Crystal; Space group; System; Method; Remark; Result
zinc-blende SiGe; -; B(Ge)–V(Si) center, an ordered alloy, charge 0, spin 1/2, about Cs symmetry, nucleus: Si with 4 Ge at 2.40 to 2.41 Å, 6.06 Å from the atom with the most spin; r2SCAN on HSE06 geometries; -; spin-up minus spin-down electron count in the atom's Voronoi cell 0.015 electrons
baddeleyite-type HfO₂; -; point defect Cᵢ, charge -1, spin 1/2, about C1 symmetry, nucleus: O with 4 Hf at 2.12 to 2.32 Å, 2.64 Å from the atom with the most spin; r2SCAN on HSE06 geometries; this charge is never the stable one; spin-up minus spin-down electron count in the atom's Voronoi cell 0.019 electrons
Si; -; In(Si)–Oᵢ center, charge 0, spin 1/2, about Cs symmetry, nucleus: Si with 1 O at 1.64 Å and 3 Si at 2.33 to 2.35 Å, 3.18 Å from the atom with the most spin; PBEsol on HSE06 geometries; -; spin-up minus spin-down electron count in the atom's Voronoi cell 0.012 electrons
beta-Si₃N₄; P6₃/m; point defect C(N), charge 0, spin 1/2, on the N site with 3 Si at a mean 1.73 Å, about C3h symmetry, nucleus: C with 3 Si at 1.81 Å, part of the defect and with the most spin; r2SCAN on HSE06 geometries; -; spin-up minus spin-down electron count in the atom's Voronoi cell 0.723 electrons
4H-SiC; -; point defect Cr(Si), 4H polytype, charge -2, spin 2, on the quasi-cubic site of Si, about C3v symmetry, nucleus: Si with 4 C at 1.83 to 1.91 Å, 3.07 Å from the atom with the most spin, mean of 3 alike; r2SCAN on HSE06 geometries; -; spin-up minus spin-down electron count in the atom's Voronoi cell 0.009 electrons
InGaZnO₄; P2/m; point defect Fe(Ga), Ga and Zn ordered in rows, charge +1, spin 2, about Cs symmetry, nucleus: Ga with 5 O at 1.87 to 2.15 Å, 3.32 Å from the atom with the most spin, mean of 2 alike; DD-PBE0 on HSE06 geometries; -; spin-up minus spin-down electron count in the atom's Voronoi cell 0.005 electrons
HfZrO₄; Pc; point defect V(Zr), polar orthorhombic phase, Hf and Zr in alternate (001) planes, charge -1, spin 1/2, about C1 symmetry, nucleus: Hf with 7 O at 2.02 to 2.39 Å, 2.39 Å from the atom with the most spin; r2SCAN on HSE06 geometries; the state is in doubt; spin-up minus spin-down electron count in the atom's Voronoi cell -0.001 electrons
quartz (SiO₂); P3₂21; B(Si)–P(Si) center, charge -1, spin 1/2, about C1 symmetry, nucleus: Si with 4 O at 1.60 to 1.63 Å, 3.13 Å from the atom with the most spin; r2SCAN on HSE06 geometries; this charge is never the stable one; spin-up minus spin-down electron count in the atom's Voronoi cell 0.009 electrons
hafnon (HfSiO₄); -; V(O)–V(Si) center, charge -1, spin 1/2, about C1 symmetry, nucleus: Hf with 8 O at 1.92 to 2.37 Å, 4.48 Å from the atom with the most spin; HSE06 hybrid DFT; this charge is never the stable one; "spin-up minus spin-down electron count in the atom's Voronoi cell 0.002 electrons; integrated d spin density inside the atomic PAW sphere 0.002 electrons"